## orthorhombic AlCd2AgS4 (Cmmm, no. 65)
r²SCAN+rVV10 results
modulus of rigidity: 31 GPa
Young's modulus of elasticity: 83 GPa